First-principles data

According to r2SCAN, tetragonal Os1 Si2 Zr2 (P4/mbm, no. 127) has a colour CIELAB (L*) of 76, a colour CIELAB (a*) of 4, a colour CIELAB (b*) of 4 and a colour CIELAB (C*) of 5. At the r2SCAN level, tetragonal La1 P1 Pt1 (I4₁md, no. 109) shows a colour CIELAB (L*) of 69, a colour CIELAB (a*) of -2, a colour CIELAB (b*) of 0.00 and a colour CIELAB (C*) of 2. At the r2SCAN level, monoclinic Ga2 Pt1 Y2 (C2/m, no. 12) shows a colour CIELAB (L*) of 74, a colour CIELAB (a*) of 5, a colour CIELAB (b*) of 6 and a colour CIELAB (C*) of 8. According to r2SCAN, orthorhombic Ag5 Ca2 Pt5 (Pmmm, no. 47) has a colour CIELAB (L*) of 81, a colour CIELAB (a*) of 0.00, a colour CIELAB (b*) of 3 and a colour CIELAB (C*) of 3.